Simulation summary

LDA predicts that the (1 1 0) face of RuO₂ (ruthenium(IV) oxide) (C2/m) (9.0 Å film) has an average DOS within approximately ±0.2 eV of the Fermi level of 0.529 states/eV per atom.

rVV10 predicts that NbMoS₂Se₂ (C2/m) has an average DOS within approximately ±0.4 eV of the Fermi level of 0.582 states/eV per atom.